First-principles data

Task: estimate the ωB97X-D3(BJ) result for the product complex of the gas-phase silylation Mo(CH2CHCH2)Cp(CO)2 + Si2Cl6 → Mo(SiCl3)Cp(CO)2 + SiCl3CH2CHCH2 (singlet).
Answer: r_Mo–C (bond cleaved in the reaction) 2.30 Å, bond order (Mayer) of the Mo–C bond broken on going from reactants to products 1.32, length of the Si-Si bond cleaved in the reaction 6.58 Å, Mayer bond order of the silicon–silicon bond that breaks during the reaction 0.00, r_Mo–Si (bond formed during the reaction) 2.48 Å and Mayer bond index of the Mo-Si bond that the reaction creates 0.90

Q: What does ωB97X-D3(BJ) give for gas-phase ligand exchange between Mo(CH3)F5 and Al(CH3)3 to form Mo(CH3)2F4 and Al(CH3)2F?
A: The r_Mo–C (new bond in product 1) is 2.09 Å, the MBO of the newly formed Mo–C bond in product 1 is 1.12, the q_Hirshfeld(Mo) in product 1 is 0.97 e, the newly formed Al–F bond distance in product 2 is 1.67 Å, the Mayer bond order of the new Al-F bond in the second product is 1.06 and the q_Hirshfeld(Al) in product 2 is 0.65 e.